Computed values

tetragonal barium molybdate was studied in DD-RSH-CAM with spin-orbit coupling, where its offset of the lowest direct gap above the band gap calculated with DD-RSH-CAM equals 0.00 eV.